Computed values

We ran r2SCAN+rVV10 on non-crystalline Si30.2La9.5O31.3N28.9 (remark: a learned potential made the glass) and found that its ⟨Z*⟩ of La is 3.99 e, its ⟨Z*⟩ of N is -2.41 e, its ⟨Z*⟩ of O is -2.06 e and its ⟨Z*⟩ of Si is 3.18 e. When interstitial C in non-crystalline Y2O3 is calculated with HSE06 (remark: this method missed its lab check; a learned potential made the glass), the standard deviation of the site distribution of vertical levels for the -1 to 0 transition, referenced to the valence band top is 0.13 eV, the standard deviation of the site distribution of vertical levels for the -1 to -2 transition, referenced to the valence band top is 0.30 eV, the standard deviation of the site distribution of vertical levels for the -2 to -1 transition, referenced to the valence band top is 0.19 eV, the standard deviation of the site distribution of vertical levels for the -3 to -2 transition, referenced to the valence band top is 0.31 eV, the standard deviation of the site distribution of vertical levels for the -3 to -4 transition, referenced to the valence band top is 0.43 eV and the standard deviation of the site distribution of vertical levels for the -4 to -3 transition, referenced to the valence band top is 0.33 eV. When non-crystalline In18Ga11.1W6.8O64.1 is calculated with r2SCAN+rVV10 (remark: a learned potential made the glass), the isochoric specific heat capacity from harmonic phonons at 500 K is 0.434 J/(g K) and the isochoric specific heat capacity from harmonic phonons at 600 K is 0.448 J/(g K). When amorphous Ge21Si16Te63 is calculated with a learned potential, the volumetric mass density is 4.784 g cm⁻³, the number density n is 28.769 atoms/nm³ and the average number of nearest neighbors per atom is 2.769.